Simulation summary

## monoclinic barium magnesium tungsten oxide (BaMgWO₅) (#14)
r2SCAN meta-GGA results
volume: 14.7 Å3/atom

## orthorhombic gadolinium scandium uranium oxide (GdScUO₆) (#59)
r2SCAN meta-GGA results
volume: 12.0 Å3/atom